r²SCAN predicts that diffusion of the pair of substitutional Cr and a vacancy on Ni sites along the Σ3 (111)[1-10] symmetric tilt grain boundary in CsCl-type NiAl (remark: not checked against measurements) has a segregation energy from the same defect in bulk NiAl (negative if bound) of -0.52 eV.